{"compound": "orthorhombic YMoB4", "space_group": "Pbam", "system": "(211)-oriented surface", "method": "band alignment in G0W0 (on r2SCAN's bands)", "quasiparticle ionisation energy (IE) from G_0W_0 [eV]": 4.59, "depth of the G0W0 quasiparticle conduction band edge below the vacuum level [eV]": 4.20}
{"compound": "monoclinic rubidium tetraperoxomolybdate(VI)", "space_group": "P2_1/c", "system": "(001)-oriented surface", "method": "band alignment in G0W0 (on r2SCAN's bands)", "remark": "about 0.6 eV more on a face of like energy", "quasiparticle ionisation energy (IE) from G_0W_0 [eV]": 6.47, "depth of the G0W0 conduction band minimum below the vacuum level at the most stable surface [eV]": 1.96}
{"compound": "MgS", "space_group": "F-43m", "system": "(110) surface", "method": "band alignment in G0W0 (on r2SCAN's bands)", "quasiparticle ionisation energy (IE) from G_0W_0 [eV]": 8.18, "depth of the G0W0 quasiparticle conduction band edge below the vacuum level [eV]": 2.57, "hole barrier height Φ_h from rutile-phase TiO2 (G0W0) [eV]": 0.00, "lower of the G0W0 electron and hole injection barriers from rutile TiO2 [eV]": 0.00, "G0W0 conduction band offset at the most stable surface relative to rutile TiO2 [eV]": 2.22}
{"compound": "orthorhombic ZnBe2Se3", "space_group": "Fdd2", "system": "(010)-oriented surface", "method": "band alignment in G0W0 (on r2SCAN's bands)", "quasiparticle ionisation energy (IE) from G_0W_0 [eV]": 7.11, "depth of the G0W0 conduction band minimum below the vacuum level at the most stable surface [eV]": 2.96}
{"compound": "rhombohedral Lu2Se2S", "space_group": "R-3m", "system": "(11-20)-oriented surface", "method": "band alignment in G0W0 (on r2SCAN's bands)", "quasiparticle ionisation energy (IE) from G_0W_0 [eV]": 6.57, "depth of the G0W0 quasiparticle conduction band edge below the vacuum level [eV]": 3.85}
{"compound": "monoclinic bismuth disulfide", "space_group": "C2/m", "system": "(001)-oriented surface", "method": "band alignment in G0W0 (on r2SCAN's bands)", "quasiparticle ionisation energy (IE) from G_0W_0 [eV]": 5.74, "depth of the G0W0 quasiparticle conduction band edge below the vacuum level [eV]": 4.01}
{"compound": "orthorhombic CdAlSbTe", "space_group": "Pmn2_1", "system": "(010)-oriented surface, against: water", "method": "band alignment in G0W0 (on r2SCAN's bands)", "quasiparticle ionisation energy (IE) from G_0W_0 [eV]": 5.77, "depth of the G0W0 quasiparticle conduction band edge below the vacuum level [eV]": 3.84, "height of the G0W0 conduction band minimum above the proton reduction level at pH 7 [eV]": 0.19, "G0W0 driving force for oxygen evolution at pH 7 [eV]": 0.51, "lower of the G0W0 driving forces for HER and OER on the most stable facet at pH 7 [eV]": 0.19}
{"compound": "h-yttrium indium oxide", "system": "(11-20)-oriented surface", "method": "band alignment in G0W0 (on r2SCAN's bands)", "quasiparticle ionisation energy (IE) from G_0W_0 [eV]": 7.20, "depth of the G0W0 quasiparticle conduction band edge below the vacuum level [eV]": 3.17, "height of the G0W0 conduction band minimum above the proton reduction level at pH 7 [eV]": 0.85, "G0W0 driving force for oxygen evolution at pH 7 [eV]": 1.95, "lower of the G0W0 driving forces for HER and OER on the most stable facet at pH 7 [eV]": 0.85}
{"compound": "rhombohedral cesium hexafluoroantimonate", "space_group": "R-3", "system": "(11-20)-oriented surface", "method": "band alignment in G0W0 (on r2SCAN's bands)", "quasiparticle ionisation energy (IE) from G_0W_0 [eV]": 12.87, "depth of the G0W0 conduction band minimum below the vacuum level at the most stable surface [eV]": 2.37}
{"compound": "ilmenite sodium bismuthate(V)", "system": "(0001)-oriented surface", "method": "band alignment in G0W0 (on r2SCAN's bands)", "quasiparticle ionisation energy (IE) from G_0W_0 [eV]": 7.08, "depth of the G0W0 quasiparticle conduction band edge below the vacuum level [eV]": 4.02, "height of the G0W0 conduction band minimum above the proton reduction level at pH 7 [eV]": 0.00, "G0W0 driving force for oxygen evolution at pH 7 [eV]": 1.83, "lower of the G0W0 driving forces for HER and OER on the most stable facet at pH 7 [eV]": 0.00}
{"compound": "tetragonal MgHgSe2", "space_group": "I-42d", "system": "(110)-oriented surface", "method": "band alignment in G0W0 (on r2SCAN's bands)", "quasiparticle ionisation energy (IE) from G_0W_0 [eV]": 6.95, "depth of the G0W0 quasiparticle conduction band edge below the vacuum level [eV]": 4.93}
{"compound": "tetragonal Sr4Bi2O", "space_group": "I4mm", "system": "(110)-oriented surface", "method": "band alignment in G0W0 (on r2SCAN's bands)", "remark": "a learned potential puts a cut that couldn't be used 0.15 J/m² lower", "quasiparticle ionisation energy (IE) from G_0W_0 [eV]": 3.21, "depth of the G0W0 quasiparticle conduction band edge below the vacuum level [eV]": 1.29}
{"compound": "tetragonal Ra3SrTi4O12", "space_group": "I4mm", "system": "(100)-oriented surface", "method": "band alignment in G0W0 (on r2SCAN's bands)", "remark": "from the mean of two faces 3.8 eV apart; a learned potential puts a cut that couldn't be used 0.20 J/m² lower; the crystal distorts in a learned potential", "quasiparticle ionisation energy (IE) from G_0W_0 [eV]": 5.63, "depth of the G0W0 conduction band minimum below the vacuum level at the most stable surface [eV]": 2.05}
{"compound": "chalcopyrite cadmium silicon arsenide", "system": "(110)-oriented surface", "method": "band alignment in G0W0 (on r2SCAN's bands)", "quasiparticle ionisation energy (IE) from G_0W_0 [eV]": 5.76, "depth of the G0W0 quasiparticle conduction band edge below the vacuum level [eV]": 4.39, "height of the G0W0 conduction band minimum above the proton reduction level at pH 7 [eV]": -0.36, "G0W0 driving force for oxygen evolution at pH 7 [eV]": 0.51, "lower of the G0W0 driving forces for HER and OER on the most stable facet at pH 7 [eV]": -0.36, "observed": "CdSiAs2 (chalcopyrite, I-42d): electron affinity = 3.85 eV"}
{"compound": "DyAsO4", "space_group": "I41/amd", "system": "(100) surface", "method": "G0W0 from r2SCAN, with the vacuum from r2SCAN", "remark": "4f levels left out", "quasiparticle ionisation energy (IE) from G_0W_0 [eV]": 9.82, "depth of the G0W0 quasiparticle conduction band edge below the vacuum level [eV]": 2.64}
{"compound": "gunningite (ZnSO4·H2O)", "system": "(011)-oriented surface", "method": "band alignment in G0W0 (on r2SCAN's bands)", "quasiparticle ionisation energy (IE) from G_0W_0 [eV]": 10.07, "depth of the G0W0 conduction band minimum below the vacuum level at the most stable surface [eV]": 1.89}
{"compound": "magnesium aluminum oxide spinel", "system": "(100)-oriented surface, atoms: as cut", "method": "band alignment in G0W0 (on r2SCAN's bands)", "remark": "a learned potential puts a cut that couldn't be used 0.15 J/m² lower", "quasiparticle ionisation energy (IE) from G_0W_0 [eV]": 6.78, "depth of the G0W0 quasiparticle conduction band edge below the vacuum level [eV]": -2.04}
{"compound": "PbSb2O6-type calcium metaantimonate", "system": "(0001)-oriented surface", "method": "G0W0 from r2SCAN, with the vacuum from r2SCAN", "quasiparticle ionisation energy (IE) from G_0W_0 [eV]": 7.38, "depth of the G0W0 quasiparticle conduction band edge below the vacuum level [eV]": 1.79}
{"compound": "rhombohedral CdAlSbSe", "space_group": "R3m", "system": "(11-20)-oriented surface", "method": "band alignment in G0W0 (on r2SCAN's bands)", "quasiparticle ionisation energy (IE) from G_0W_0 [eV]": 5.93, "depth of the G0W0 conduction band minimum below the vacuum level at the most stable surface [eV]": 4.45}
{"compound": "alpha-SrSiO3", "space_group": "C2/c", "system": "(10-1) surface, against: Si", "method": "G0W0 from r2SCAN, with the vacuum from r2SCAN", "quasiparticle ionisation energy (IE) from G_0W_0 [eV]": 9.15, "depth of the G0W0 quasiparticle conduction band edge below the vacuum level [eV]": 1.31}
{"compound": "orthorhombic Ba3Sr4O7", "space_group": "Immm", "system": "(107)-oriented surface, atoms: as cut", "method": "band alignment in G0W0 (on r2SCAN's bands)", "quasiparticle ionisation energy (IE) from G_0W_0 [eV]": 5.10, "depth of the G0W0 quasiparticle conduction band edge below the vacuum level [eV]": 0.62}
{"compound": "monoclinic Cd(C4H4N2)(SCN)2", "space_group": "P2_1/m", "system": "(001)-oriented surface", "method": "band alignment in G0W0 (on r2SCAN's bands)", "quasiparticle ionisation energy (IE) from G_0W_0 [eV]": 7.12, "depth of the G0W0 conduction band minimum below the vacuum level at the most stable surface [eV]": 2.10}
{"compound": "zinc-blende aluminum arsenide", "system": "(110)-oriented surface", "method": "band alignment in G0W0 (on r2SCAN's bands)", "quasiparticle ionisation energy (IE) from G_0W_0 [eV]": 6.36, "depth of the G0W0 conduction band minimum below the vacuum level at the most stable surface [eV]": 3.92, "observed": "AlAs (F-43m): ionisation energy = 6 eV; AlAs (zincblende, F-43m): electron affinity = 3.5 eV (298 K)"}
{"compound": "Sn4TeSe3", "space_group": "Pmn21", "system": "(010) surface", "method": "band alignment in G0W0 (on r2SCAN's bands)", "quasiparticle ionisation energy (IE) from G_0W_0 [eV]": 4.60, "depth of the G0W0 conduction band minimum below the vacuum level at the most stable surface [eV]": 4.20}